{"compound": "Sc2InYN4", "space_group": "C2/m", "method": "DFT-HSE06", "calculated bandgap [eV]": 2.0}
{"compound": "AuSr2Sb", "space_group": "Amm2", "method": "DFT-PBEsol", "Θ_D (elastic) [K]": 186.9}